Formula	System	Method	Remark	NQCC C_Q for ¹⁷O [MHz]
InGaZnO4 (amorphous, quench rate = 3 K/ps)	O atom (bonded to 3 In at 2.12 to 2.23 Å), defect-free, quenched sample 2	HSE06 on r2SCAN geometries	such values missed their lab check; a learned potential made the glass	4.76